DFT results

Within r²SCAN, a neutral vacancy on the S sublattice (site 2 of 2) in potassium chromium disulfide (R3m) (supercell of 28 atoms) is found to have a mean outward displacement of first-shell atoms from the defect site of 0.141 Å and a maximum host-atom displacement Δr_max of 0.141 Å. Within r²SCAN, a neutral Zn vacancy (site 2 of 3) in Pt4AgZn5 (P4/mmm) (40-atom cell) is found to have a mean outward displacement of first-shell atoms from the defect site of -0.035 Å and a maximum host-atom displacement Δr_max of 0.093 Å. A neutral vacancy on the Sr sublattice in SrBiAs (Cmcm) (supercell of 30 atoms) was studied in r²SCAN, where its mean outward displacement of first-shell atoms from the defect site equals -0.030 Å and its maximum host-atom displacement Δr_max equals 0.320 Å. A neutral C vacancy (site 2 of 2) in Si7C4Ge3 (R3) (42-atom cell) was studied in r²SCAN, where its mean outward displacement of first-shell atoms from the defect site equals -0.155 Å and its maximum host-atom displacement Δr_max equals 1.021 Å. A neutral vacancy on the Te sublattice (site 3 of 3) in Mo2Re2S5Te3 (Pm) (supercell of 48 atoms) was studied in r2SCAN+rVV10, where its mean outward displacement of first-shell atoms from the defect site equals -0.123 Å and its maximum host-atom displacement Δr_max equals 0.375 Å. A neutral vacancy on the Ti sublattice (site 1 of 2) in HfTi4C5 (C2/m) (supercell of 30 atoms) was studied in r²SCAN, where its mean outward displacement of first-shell atoms from the defect site equals 0.086 Å and its maximum host-atom displacement Δr_max equals 0.132 Å. A neutral vacancy on the O sublattice (next to 1 Hf and 3 Mg) in Mg4HfSnO8 (F-43m) (supercell of 28 atoms) was studied in HSE, where its mean outward displacement of first-shell atoms from the defect site equals 0.049 Å and its maximum host-atom displacement Δr_max equals 0.081 Å. Within r²SCAN, a neutral vacancy on the P sublattice (site 2 of 4) in Al4P3As (Amm2) (supercell of 32 atoms) is found to have a mean outward displacement of first-shell atoms from the defect site of -0.142 Å and a maximum host-atom displacement Δr_max of 0.562 Å. Within r²SCAN, a neutral vacancy on the Au sublattice in BaPtAuAs2 (P4/nmm) (supercell of 30 atoms) is found to have a mean outward displacement of first-shell atoms from the defect site of 0.099 Å and a maximum host-atom displacement Δr_max of 0.193 Å. A neutral B vacancy (site 2 of 2) in Al3B2As5 (R3m) (70-atom cell) was studied in r²SCAN (remark: doubtful: the cells may differ in a second way, such as a distortion that only some of them made, so their differences needn't come from the stated change), where its mean outward displacement of first-shell atoms from the defect site equals -0.159 Å and its maximum host-atom displacement Δr_max equals 1.363 Å. Within r²SCAN, a neutral Li vacancy in RbLiWO4 (I-4) (28-atom cell) is found to have a mean outward displacement of first-shell atoms from the defect site of 0.268 Å and a maximum host-atom displacement Δr_max of 0.365 Å. Within r²SCAN, a neutral vacancy on the Cs sublattice in CsKMg2Sb2 (P4mm) (supercell of 24 atoms) is found to have a mean outward displacement of first-shell atoms from the defect site of -0.049 Å and a maximum host-atom displacement Δr_max of 0.166 Å. A neutral vacancy on the Co sublattice (site 2 of 4) in TiNb3Co8 (P3m1) (supercell of 36 atoms) was studied in r²SCAN (remark: doubtful), where its mean outward displacement of first-shell atoms from the defect site equals -0.094 Å and its maximum host-atom displacement Δr_max equals 0.099 Å. A neutral vacancy on the Cd sublattice (site 3 of 4) in Cd6S5Se (Pmmm) (supercell of 24 atoms) was studied in r²SCAN, where its mean outward displacement of first-shell atoms from the defect site equals 0.102 Å and its maximum host-atom displacement Δr_max equals 0.187 Å. Within r²SCAN, a neutral Te vacancy (site 2 of 3) in Sc5Te8 (C2/m) (26-atom cell) is found to have a mean outward displacement of first-shell atoms from the defect site of 0.302 Å and a maximum host-atom displacement Δr_max of 0.347 Å. Within r²SCAN, a neutral vacancy on the Sb sublattice (site 1 of 4) in In6AlSb7 (I-4m2) (supercell of 28 atoms) is found to have a mean outward displacement of first-shell atoms from the defect site of -0.232 Å and a maximum host-atom displacement Δr_max of 1.198 Å. A neutral vacancy on the Co sublattice in Mo2CoNi (I4/mmm) (supercell of 32 atoms) was studied in r²SCAN, where its mean outward displacement of first-shell atoms from the defect site equals -0.010 Å and its maximum host-atom displacement Δr_max equals 0.083 Å. Within r2SCAN+D3(BJ), neutral antisite I on the Ca sublattice in CaCdI4 (C2/m) (supercell of 36 atoms) is found to have a mean outward displacement of first-shell atoms from the defect site of 0.206 Å and a maximum host-atom displacement Δr_max of 0.220 Å. A neutral vacancy on the Sr sublattice (site 3 of 7) in BaSr15 (P4/mmm) (supercell of 32 atoms) was studied in r²SCAN, where its mean outward displacement of first-shell atoms from the defect site equals -0.032 Å and its maximum host-atom displacement Δr_max equals 0.069 Å. A neutral vacancy on the K sublattice (site 3 of 3) in RbK3Ag2Sb2 (Pm) (supercell of 32 atoms) was studied in r²SCAN, where its mean outward displacement of first-shell atoms from the defect site equals -0.043 Å and its maximum host-atom displacement Δr_max equals 0.867 Å. A neutral vacancy on the Zr sublattice (site 2 of 5) in HfZr12Al3 (P4/mmm) (supercell of 32 atoms) was studied in r²SCAN, where its mean outward displacement of first-shell atoms from the defect site equals -0.082 Å and its maximum host-atom displacement Δr_max equals 0.159 Å. Within r²SCAN, a neutral Zr-on-Pd antisite (8-fold site) in Mg3ZrPd4 (P4/mmm) (32-atom cell) is found to have a mean outward displacement of first-shell atoms from the defect site of 0.171 Å and a maximum host-atom displacement Δr_max of 0.218 Å. A neutral vacancy on the O sublattice (next to 1 Mn, 1 Sb and 1 Sn) in MnSnSb2O8 (Cmmm) (supercell of 24 atoms) was studied in r²SCAN (remark: not the ground state), where its mean outward displacement of first-shell atoms from the defect site equals -0.012 Å and its maximum host-atom displacement Δr_max equals 0.170 Å. Within GGA-PBEsol, a neutral vacancy on the Co sublattice (next to 5 Co, 4 Mn and 3 Ni) in Mn2Fe3Co4Ni3 (Cm) (supercell of 36 atoms) (remark: doubtful) is found to have a mean outward displacement of first-shell atoms from the defect site of -0.018 Å and a maximum host-atom displacement Δr_max of 0.061 Å. Neutral antisite P on the Mn sublattice in BaMnP2O7 (P-1) (supercell of 44 atoms) was studied in HSE, where its mean outward displacement of first-shell atoms from the defect site equals 0.144 Å and its maximum host-atom displacement Δr_max equals 0.657 Å. Neutral antisite Cu on the Zn sublattice (next to 10 Cu and 4 Zn) in Cu4Zn3 (I4/mmm) (supercell of 35 atoms) was studied in r²SCAN, where its mean outward displacement of first-shell atoms from the defect site equals -0.017 Å and its maximum host-atom displacement Δr_max equals 0.024 Å. Neutral antisite Sn on the Pt sublattice (site 2 of 5) in Pt12GaSn3 (P4/mmm) (supercell of 32 atoms) was studied in r²SCAN, where its mean outward displacement of first-shell atoms from the defect site equals -0.012 Å and its maximum host-atom displacement Δr_max equals 0.039 Å. Within GGA-PBEsol, neutral antisite Mg on the Mn sublattice in Mg2MnPd3 (P-3m1) (supercell of 36 atoms) (remark: not the ground state) is found to have a mean outward displacement of first-shell atoms from the defect site of 0.029 Å and a maximum host-atom displacement Δr_max of 0.039 Å. A neutral Nb vacancy in NaBa3NbO6 (R-3c) (44-atom cell) was studied in r²SCAN, where its mean outward displacement of first-shell atoms from the defect site equals 0.258 Å and its maximum host-atom displacement Δr_max equals 0.275 Å. Within r²SCAN, a neutral Tl vacancy (site 2 of 2) in Tl6SI4 (P4/mnc) (44-atom cell) is found to have a mean outward displacement of first-shell atoms from the defect site of 0.166 Å and a maximum host-atom displacement Δr_max of 0.202 Å. Within r²SCAN, a neutral vacancy on the Na sublattice in Na2AgCl3 (I4/mmm) (supercell of 30 atoms) is found to have a mean outward displacement of first-shell atoms from the defect site of 0.125 Å and a maximum host-atom displacement Δr_max of 0.302 Å. Within r²SCAN, a neutral vacancy on the As sublattice (site 3 of 3) in Ca2Cu3NiAs4 (P-4m2) (supercell of 30 atoms) is found to have a mean outward displacement of first-shell atoms from the defect site of -0.304 Å and a maximum host-atom displacement Δr_max of 0.828 Å.